{"compound": "O vacancy with added NH near the a-HfO2/a-In2O3 interface", "system": "in the amorphous In2O3, 1.3 Å away from interface 1", "method": "HISS", "remark": "one site in one model; a nearby site is lower; a lower state of another sort isn't counted; a lower structure may be missing; the passivant doesn't stay bonded at the defect; the defect moves or rebonds away from this site; includes a wider rearrangement of the stack; an unsure charge correction; its depth differs with its charge; not checked against measurements", "binding energy (positive if bound) relative to a free NH radical (Fermi level at the VBM of amorphous In2O3) [eV]": 11.76, "binding energy (positive if bound) relative to a free NH radical (Fermi level at mid-gap of amorphous In2O3) [eV]": 5.84}
{"compound": "NH-decorated O vacancy near the interface of orthorhombic HfO2(100) on an amorphous SiO2 layer", "system": "d = 0.3 Å from interface 1, in the o-HfO2 region", "method": "hybrid DFT (HSE06)", "remark": "one site in one model; includes a wider rearrangement of the stack; not checked against measurements", "binding energy (positive if bound) relative to a free NH radical (charge +1 before and after) [eV]": 4.52}
{"compound": "O vacancy with added NH near the a-Al2O3/a-SiO2 interface", "system": "in the amorphous Al2O3, 0.6 Å away from interface 1", "method": "DFT (r2SCAN)", "remark": "one site in one model; a lower structure may be missing; not checked against measurements", "binding energy (positive if bound) relative to a free NH radical (charge +2 before and after) [eV]": 2.16, "binding energy (positive if bound) relative to a free NH radical (Fermi level at the VBM of amorphous Al2O3) [eV]": 3.02}
{"compound": "O vacancy with added NH near the a-Al2O3/a-InGaZnO4 interface", "system": "in the amorphous Al2O3, 0.4 Å away from interface 2", "method": "HISS", "remark": "one site in one model; includes a wider rearrangement of the stack; a lower state of another sort isn't counted; an unsure charge correction; a lower structure may be missing; the passivant doesn't stay bonded at the defect; not checked against measurements", "binding energy (positive if bound) relative to a free NH radical (Fermi level at the VBM of amorphous InGaZnO4) [eV]": 11.07, "binding energy (positive if bound) relative to a free NH radical (Fermi level at mid-gap of amorphous InGaZnO4) [eV]": 4.38}